First-principles data

When Sr2Al2GeO7 in P21 is calculated with r2SCAN meta-GGA, the average atomic basin volume of strontium from Bader analysis is 17.1 Å3, the average atomic basin volume of aluminum from Bader analysis is 3.5 Å3, the average atomic basin volume of germanium from Bader analysis is 8.0 Å3 and the average atomic basin volume of oxygen from Bader analysis is 16.9 Å3.

When Ta₂Rh₂InSb in #122 is calculated with r2SCAN meta-GGA, the average atomic basin volume of tantalum from Bader analysis is 16.2 Å3, the average atomic basin volume of rhodium from Bader analysis is 21.1 Å3, the average atomic basin volume of indium from Bader analysis is 19.6 Å3 and the average atomic basin volume of antimony from Bader analysis is 22.3 Å3.

When Pd9CuGa2 in P4/mmm is calculated with r2SCAN meta-GGA, the average atomic basin volume of palladium from Bader analysis is 15.4 Å3, the average atomic basin volume of copper from Bader analysis is 11.3 Å3 and the average atomic basin volume of gallium from Bader analysis is 11.8 Å3.

When Cs₃Pb₂F₇ in #139 is calculated with r2SCAN meta-GGA, the average atomic basin volume of cesium from Bader analysis is 37.8 Å3, the average atomic basin volume of lead from Bader analysis is 20.7 Å3 and the average atomic basin volume of fluorine from Bader analysis is 18.1 Å3.

We ran r2SCAN meta-GGA on Ba3BiO6 in R-3 and found that its average atomic basin volume of barium from Bader analysis is 24.8 Å3, its average atomic basin volume of bismuth from Bader analysis is 12.4 Å3 and its average atomic basin volume of oxygen from Bader analysis is 16.3 Å3.

We ran r2SCAN+rVV10 on CdGe3Br8 in R-3m and found that its average atomic basin volume of cadmium from Bader analysis is 16.9 Å3, its average atomic basin volume of germanium from Bader analysis is 17.5 Å3 and its average atomic basin volume of bromine from Bader analysis is 34.9 Å3.

We ran r2SCAN+rVV10 on Rb₄CuAgP₂ in #12 and found that its average atomic basin volume of rubidium from Bader analysis is 28.1 Å3, its average atomic basin volume of copper from Bader analysis is 22.8 Å3, its average atomic basin volume of silver from Bader analysis is 28.6 Å3 and its average atomic basin volume of phosphorus from Bader analysis is 35.5 Å3.

We ran r2SCAN meta-GGA on Ca₂LaGe₄ in #71 and found that its average atomic basin volume of calcium from Bader analysis is 14.9 Å3, its average atomic basin volume of lanthanum from Bader analysis is 24.3 Å3 and its average atomic basin volume of germanium from Bader analysis is 28.8 Å3.

We ran r2SCAN meta-GGA on Sc₂WMn₃ in #12 and found that its average atomic basin volume of scandium from Bader analysis is 11.6 Å3, its average atomic basin volume of tungsten from Bader analysis is 24.8 Å3 and its average atomic basin volume of manganese from Bader analysis is 17.5 Å3.

When LaRu2As2 in I4/mmm is calculated with r2SCAN meta-GGA, the average atomic basin volume of lanthanum from Bader analysis is 22.0 Å3, the average atomic basin volume of ruthenium from Bader analysis is 17.7 Å3 and the average atomic basin volume of arsenic from Bader analysis is 19.0 Å3.

We ran r2SCAN meta-GGA on Ti3Ru4Ga in Pmmm and found that its average atomic basin volume of titanium from Bader analysis is 9.0 Å3, its average atomic basin volume of ruthenium from Bader analysis is 18.6 Å3 and its average atomic basin volume of gallium from Bader analysis is 11.9 Å3.

We ran r2SCAN meta-GGA on Sc₂CuAu₂ZnAl₂ in #115 and found that its average atomic basin volume of scandium from Bader analysis is 10.4 Å3, its average atomic basin volume of copper from Bader analysis is 17.1 Å3, its average atomic basin volume of gold from Bader analysis is 27.2 Å3, its average atomic basin volume of zinc from Bader analysis is 17.7 Å3 and its average atomic basin volume of aluminum from Bader analysis is 10.8 Å3.